DFT results

Au (gold), (111)-oriented slab, thickness ≈ 12 Å / DFT (PBEsol) / a-axis length 2.902 Å / average nearest-neighbor distance 2.889 Å / height difference Δz between the highest and lowest atoms 9.433 Å
RuNbO4 (Cmmm) / DFT (PBEsol) / total magnetic moment per atom 0.02 μB/atom
ZrTiSi2 (Pmc21), neutral Zr vacancy, 32-atom cell, from the pure elements / DFT (PBE) (remark: doubtful: it includes the strain energy of another functional's geometry) / formation energy E$_f$ 3.42 eV
monoclinic Mg$_6$Sb$_2$PAs (No. 12) / DFT (PBEsol) (remark: doubtful: the cell and its end members may not have kept one structure) / mixing energy relative to Mg$_6$P$_3$As and Mg$_6$Sb$_3$As in the R$\bar{3}$m structure 3.915 meV atom⁻¹
Ti3Pb (P63/mmc), (0001) surface, 9.5 Å film / DFT (PBEsol) / average nearest-neighbor distance 2.784 Å / slab thickness between the outermost nuclei 7.835 Å / shortest interatomic contact 2.732 Å
rock-salt ZrN (Fm-3m), (110) surface, 4.8 Å film / WC / workfunction 3.10 eV [expt.: ZrN (Fm-3m): work function 3.9 eV]
rhombohedral GeSb$_2$Se$_2$Te$_2$ (No. 160), ultrathin sheet, 2L / HSEsol (remark: doubtful: the gap is so narrow that the bands may be crossed or inverted) / computed bandgap energy 0.08 eV
SbBr3 (R-3), sheet, 4 layers / r²SCAN+D4 / IP 6.87 eV